Within r2SCAN+rVV10, a C atom (bonded to O and Cr, and to 3 Ru of the surface; one of 3 alike) of intact adsorbed Cr(CO)6 on clean Ru(0001) (coverage 0.99 per nm²) (remark: at best metastable, as a reacted form is lower) is found to have a length of the C–O bond of 1.25 Å, a length of the C–Cr bond of 1.98 Å, a shortest adsorbate–surface C–Ru distance of 2.14 Å, a distance from C to the farthest surface Ru atom bonded to it of 2.23 Å and a height h above the top non-H atom of the adsorbate-free slab of 1.6 Å. Within r2SCAN+rVV10, a C atom (bonded to O and W; one of 4 alike) of intact adsorbed W(CO)6 on uncovered, distorted (100) face of TaN in its cubic phase (coverage 0.65 per nm²) (remark: the thin slab distorts; the surface is metastable, as it has a lower form; a lower magnetic state wasn't used) is found to have a length of the C–O bond of 1.15 Å, a length of the C–W bond of 2.02 Å and a height h above the top non-H atom of the adsorbate-free slab of 3.8 Å.